an O vacancy with added H near the interface of Al2O3 on As-terminated In0.5Ga0.5As(001), 2.8 Å into the amorphous Al2O3 from interface 1, the upper As-terminated (001) face of In0.5Ga0.5As against Al2O3 | HISS (remark: one site in one model; one charge is only metastable; the glass itself may hold the carrier; includes a wider rearrangement of the stack; the same calculation in HSE06 missed its lab check) | E(+1/-1) − EV, with EV of In₀.₅Ga₀.₅As: 0.89 eV